* BiIn₄Se₃ (#139): r2SCAN+SOC density of states within about 0.2 eV of the Fermi level 0.364 states/eV per atom
* Sc4AsSb2Bi (P2/m), at 1 GPa: GGA-PBEsol density of states within about 0.2 eV of the Fermi level 0.191 states/eV per atom